DFT results

According to scalar-relativistic ωB97M-V, a neutral Al atom interacting with a neutral Ag atom in vacuum (lowest electronic state found, relative to the separate atoms) (remark: not checked against measurements) has an interaction energy at a separation of 1.1 Å of 63.29 eV, an interaction energy at a separation of 1.2 Å of 39.86 eV, an interaction energy at a separation of 1.3 Å of 25.36 eV, an interaction energy at a separation of 1.4 Å of 16.01 eV, an interaction energy at a separation of 1.5 Å of 9.936 eV and an interaction energy at a separation of 1.6 Å of 5.916 eV. At the B2GP-PLYP-D3(BJ)//ωB97X-D3(BJ) level, the gas-phase dissociative ionization e⁻ + TaF5(SMe2) → TaF5 + Me2S⁺ + 2 e⁻ (remark: not checked against measurements) shows a thermodynamic threshold energy at 0 K of 9.61 eV. At the LC-ωPBE-D3(BJ)/SMD//B3LYP-D4 level, the aqueous cleavage of the Si-O bond of Si(OH)2(O⁻)-OSiH3 (a cluster model of SiO2 in an alkali) by water (helped by H3PO4) (3 further explicit waters, etchant at 1 mol/L, associative path) (remark: this method missed its lab check) shows a ΔGPC relative to isolated reactants (T = 25 °C) of -42.7 kJ mol⁻¹. At the rev-vdW-DF2 level, CH3C(CH2)OH on Ru(10-15) (remark: this method missed its lab check on binding energies) shows a ΔG of adsorption at 200 °C and a pressure of 10 Pa, harmonic adsorbate model of -0.62 eV, a ΔG of adsorption at 300 °C and a pressure of 10 Pa, harmonic adsorbate model of -0.35 eV and a ΔG of adsorption at 400 °C and a pressure of 10 Pa, harmonic adsorbate model of -0.08 eV. At the DD-PBE0 level, chlorine interstitial (Cl_i) in amorphous In-Ga oxide with In:Ga = 1:1 (Fermi level at the conduction band minimum, against ½Cl2) (remark: a learned potential made the glass; not checked against measurements) shows a root-mean-square deviation of the formation energy from its site average, charge -1 of 0.44 eV. According to HSE06 on r2SCAN+rVV10 geometries, Ge-alloyed polar Pca2₁ Hf0.5Zr0.5O2 with Ge on 6.25% of cation sites (clamped to the polar phase's (001) plane at +2% biaxial strain, in its own lowest orientation, one quasi-random Hf15Zr15Ge2O64 cell) (remark: not checked against measurements) has a top of the occupied states relative to that of the polar orthorhombic Pca2_1 film, anion-aligned of -0.02 eV and a CBO with respect to the polar Pca21 film, aligned at the anions of -0.03 eV. At the r2SCAN ΔSCF on HSE06 geometries level, an In atom (bonded to 5 O at 2.04 to 2.22 Å; 0.2 Å into the amorphous SiO2 from the interface) in a stack of amorphous SiO2 on an amorphous InGaZnO4 substrate (structural model 2) (remark: atoms' shifts narrowly missed their lab check; one small model of the interface; includes this model's interface dipole) shows an In 3d core-level shift with respect to the mean binding energy in the a-InGaZnO4 interior of 1.04 eV. According to PBE0-D3(BJ)//ωB97X-D3(BJ), the gas-phase dissociative electron attachment e⁻ + RhMeF → RhF⁻ + CH3 (remark: not checked against measurements; a ground state's spin is unsure) has a thermodynamic threshold energy at 0 K of 0.93 eV. According to optB88-vdW//r2SCAN+rVV10, the reaction MoF6 → MoF6* (between the inhibitors) at a full inhibitor layer of aniline (bound by aniline → C6H6N* + ½ H2; 4.5 per nm²), less one molecule per cell, on clean (100) surface of TiN (1.78 nm² cell) (remark: not checked against measurements; the adsorbed precursor is ionized, so this holds only at about one per cell; the top may be a constrained point on the way into the layer) has an activation energy Ea referenced to the adsorbed state of 0.06 eV. According to RPBE, the Au adatom on Al/Au-terminated fluorite AuAl2(110) (ideal cut) (remark: not checked against measurements; may depend on the cell's size; this ideal face wouldn't be stable in equilibrium) has a ΔEf^eff vs. stoichiometric bulk at 300 °C of -0.32 eV. According to PBE0-D3(BJ)//ωB97X-D3(BJ), the F-loss channel forming SF3⁻ in DEA to gaseous SF4 (remark: not checked against measurements) has a thermodynamic threshold energy at 0 K of 1.11 eV. According to LAK on r2SCAN geometries, an O atom (bonded to 2 In and 1 Zn; 2.74 Å from the defect) at interstitial H (charge -1; as a hydroxyl; nearest metals Ga at 2.4 Å, In at 2.6 Å, In at 2.8 Å, Ga at 2.8 Å and In at 2.8 Å) in low-density amorphous InGaZnO4 (5.53 g/cm³) (remark: such values missed their lab check; a learned potential made the glass; the structure isn't a minimum in HSE06; metals trap two of the electrons, and in HSE06 such forms are almost never as stable as charge +1; includes a lasting rearrangement of the glass) has an electric quadrupole coupling constant C_Q of the O-17 nucleus of 4.18 MHz. At the DFT (r2SCAN) level, a Zn atom (bonded to 4 O; 3.63 Å from the defect) at an O vacancy (charge +2; the missing O was bonded to 2 In and 2 Zn; nearest metals In at 1.6 Å, Zn at 2.8 Å, In at 2.8 Å, Zn at 3.2 Å and Zn at 3.2 Å) in amorphous In-Zn-O with In:Zn = 1:3 (remark: such values missed their lab check; a learned potential made the glass; includes a lasting rearrangement of the glass) shows a ⁶⁷Zn C_Q of 37.2 MHz and an electric field gradient asymmetry parameter of 0.80. According to DFT (r2SCAN), the polar Pca2₁ phase of ZrO2 with 6.25 cat.% Ga and 6.25 cat.% Ta (stress-free, one quasi-random Zr28Ga2Ta2O64 cell, single domain, axis 1 the long one and 3 along the polarization as counted from fluorite) (remark: not checked against measurements) has an elastic constant C11 of 290 GPa, an elastic constant C22 of 369 GPa, an elastic constant C33 of 379 GPa, an elastic constant C23 of 123 GPa, an elastic constant C13 of 81 GPa and an elastic constant C12 of 106 GPa. According to PBE0-D3(BJ) on r2SCAN+rVV10 geometries, the reaction Hf-O + CH3OH → Hf-OCH3 + H-O of one molecule with one Hf-O bond in HfO2 (amorphous) (at one 1.92 Å bond picked for a low transition state, with the attacked Hf bonded to 7 O, and the leaving O to 2 Hf at an angle of 113° to the bond) (remark: the same calculation in r2SCAN+rVV10 missed its lab check on reaction energies; a learned potential made the glass; other bonds change too; the search is unsure in glasses with a metal; the molecule falls apart with no barrier; the attacked bond doesn't fully break) has an energy change on reaction, starting from the free gas and the gas-free glass (negative when favoured) of -0.39 eV. According to r2SCAN with semicore states, a Zn atom (bonded to 4 O at 1.87 to 2.14 Å) in In-Ga-Zn oxide (amorphous, 1:3:6 metal atomic ratio) (defect-free, quenched sample 2) (remark: such values missed their lab check; a learned potential made the glass) has a ⁶⁷Zn C_Q of -32.1 MHz. According to RPBE//rev-vdW-DF2, *MoOCl2 → *MoCl2 + *O over Mo(110) (remark: this method puts whole depositions too far uphill) has a surface reaction energy ΔE, each adsorbate in its own cell of -0.85 eV. At the scalar-relativistic MP2 level, a neutral Sb atom interacting with a neutral Re atom in vacuum (lowest electronic state found, spin-unrestricted) (remark: unlike r2SCAN's) shows a N↑ − N↓ at 0.45 Å separation of 2, a N↑ − N↓ at 2 Å separation of 0.00 and a N↑ − N↓ at 2.2 Å separation of 0.00. At the ωB97M-V/C-PCM//B3LYP-D4 level, the H3PO4-facilitated rupture of the Si–N linkage Si(OH)2-NH by H2O in a cyclic Si(OH)2NH(SiH2NH)3 cluster model of silicon nitride under aqueous conditions (3 further explicit waters, etchant at 1 mol/L, associative path) (remark: this method missed its lab check; ωB97M-V's Si-N barriers are far below those from measured etch rates) shows a Gibbs free energy of activation ΔG‡ at 25 °C for the greatest climb from the reactants or any previously reached minimum of 65.2 kJ mol⁻¹ and a base-10 logarithm of the per-bond Eyring rate in s⁻¹ at 25 °C and an etchant concentration of 1 mol L⁻¹ of 1.4. At the r2SCAN+rVV10 level, the reaction Si-O + HF → Si-F + H-O of one molecule with one Si-O bond in densified vitreous SiO2 (at one 1.65 Å bond picked for a low transition state, with the attacked Si bonded to 4 O, and the leaving O to 2 Si at an angle of 124° to the bond) (remark: the glass is a bond-switching model) shows a zero-point energy correction to the pre-reaction complex energy (relative to the free gas and the empty glass) of 0.07 eV, a zero-point energy correction to the transition-state energy relative to the free gas and the empty glass of 0.00 eV and a zero-point vibrational energy correction to the reaction energy (isolated molecule and bare glass as reactants) of 0.11 eV. According to DFT (r2SCAN), N occupying the oxygen site in amorphous 1:1:4 In-Ga-Zn oxide (charge +1, as N bonded to an O, with O bonded to Zn at 1.96 Å, Zn at 1.96 Å, In at 2.55 Å, and N bonded to Zn at 1.97 Å, Zn at 2.01 Å, In at 2.15 Å) (remark: a learned potential made the glass) has a d_O-N of 1.568 Å, an ω_max of the defect (harmonic, host fixed) of 711 1/cm, a Bader charge of that O of -0.92 e and a Bader charge of that N of -0.88 e. According to HSE06-D3(BJ)//r2SCAN+rVV10, the reaction N-H* + WOCl4 → N-WOCl3* + HCl on amorphous Si3N4 with 4.3 NH2 and 4.3 NH per nm² (1.16 nm² cell) (remark: r2SCAN+rVV10 missed its lab check on barriers; includes a surface proton's move; its edge-sharing tetrahedra may be unusually reactive; one patch of a glass that a learned potential made; the saddle may be that of another motion; the slab has a lower form) has an activation energy Ea referenced to the adsorbed state of 1.35 eV. At the r2SCAN+rVV10 level, wurtzite GaN with Fe on 8.33% of the cation sites (stress-free, one quasi-random Ga44Fe4N48 cell) shows an effective coordination number of gallium of 4.0, an average length of bonds to Ga of 1.944 Å, an effective coordination number of iron of 4.0, an average length of bonds to Fe of 1.964 Å, an effective coordination number of nitrogen of 4.0 and an average length of bonds to N of 1.946 Å. According to DLPNO-CCSD(T)/CBS//B3LYP-D4 plus ωB97M-V/SMD solvation, aqueous-phase H3O⁺-mediated hydrolysis of the Si–N linkage in hydrogen-rich nitride or polysilazane modeled as the SiH2(NH2)-NHSiH3 cluster (3 further explicit waters, etchant at 1 mol/L, associative path) (remark: this method missed its lab check; probably overstates the barrier, as another protonated group would leave first; rough, as its top isn't a saddle; ωB97M-V's Si-N barriers are far below those from measured etch rates) has a Gibbs free energy of activation ΔG‡ at 25 °C for the greatest climb from the reactants or any previously reached minimum of 26.8 kJ mol⁻¹ and a base-10 logarithm of the per-bond Eyring rate in s⁻¹ at 25 °C and an etchant concentration of 1 mol L⁻¹ of 8.1.